When ferric arsenate in Pmn21, #31 is calculated with r2SCAN+U shifted to the HSE06 gap, the photon energy at which the direct absorption coefficient reaches 1 μm⁻¹ is 3.81 eV, the theoretical blueshift of the absorption onset from the bandgap is 0.12 eV, the photon energy at which the direct absorption coefficient reaches 10 μm⁻¹ is 4.00 eV, the linear absorption coefficient (direct transitions, 589 nm) is 0.00 per μm and the limiting efficiency of a 0.5-micrometre-thick solar cell based on the direct absorption spectrum is 0.3 %.

When V3Cr2Au in P4/mmm, #123 is calculated with r²SCAN, the V 3d partial density of states at the Fermi level per eV per V atom is 1.01, the Cr 3d partial density of states at the Fermi level per eV per Cr atom is 0.36 and the Au 5d partial density of states at the Fermi level per eV per Au atom is 0.14.